Calculated properties

## LaSc2Br3At6 [Cm]
BEEF-vdW results
E_form: -1.43 eV/atom

## BaCa₃S₄ [P4/mmm, #123], external pressure of 2 GPa
r²SCAN0 results
calculated min. direct gap: 4.018 eV

## ScRhCuSi [F4̄3m, #216], in the unit cell of ScRhCuAl
HSE06 hybrid DFT results
calculated energy gap: 0.00 eV

## Pd₂AuCu₃ [P4/mmm, #123]
GGA-PBEsol results
electronic DOS in a window of about ±0.2 eV centered on the Fermi energy: 0.272 states/eV per atom
elastic stiffness coefficient c11: 183.9 GPa
elastic stiffness coefficient c12: 183.9 GPa
elastic stiffness coefficient c13: 167.7 GPa
elastic stiffness coefficient c33: 220.1 GPa
elastic stiffness coefficient c44: 104.8 GPa

## ZnNiH₃ [Pm3̄m, #221]
HSE06 hybrid DFT results
remark: without LO-TO splitting
highest Γ-point phonon frequency: 1266 cm^-1

## aluminum diboride (AlB₂) [P6/mmm, #191]
r2SCAN meta-GGA results
electronic DOS in a window of about ±0.2 eV centered on the Fermi energy: 0.115 states/eV per atom

## InGa₃AlAs₅ [R3m, #160]
GFN1-xTB (tight binding) results
remark: without LO-TO splitting
highest Γ-point phonon frequency: 330 cm^-1

## Ni2CuAuSn8 [I4/mmm]
GGA-PBEsol results
electronic DOS in a window of about ±0.4 eV centered on the Fermi energy: 0.430 states/eV per atom
G_Hill: 13.85 GPa
polycrystalline Young's modulus (Hill): 39.41 GPa
maximum zone-centre phonon frequency ω_max of the modelled cell: 169.3 cm^-1
mixing energy relative to NiCuSn₄ and NiAuSn₄ in the P4/mmm structure: 3.328 meV/atom
Poisson's ratio (Hill): 0.423

## Ga₂AlN₂As [Imm2, #44]
SevenNet-0 (machine-learned potential) results
Debye characteristic temperature from elastic data: 350.3 K

## Fe₃RuSi₄ [Im3̄m, #229]
r2SCAN meta-GGA results
calculated energy gap: 0.00 eV

## MnV₄W [F4̄3m, #216]
r2SCAN meta-GGA results
remark: without LO-TO splitting
highest Γ-point phonon frequency: 427 cm^-1

## Ru₂Si [Fm3̄m, #225]
DFT-LDA results
remark: without LO-TO splitting
highest Γ-point phonon frequency: 413 cm^-1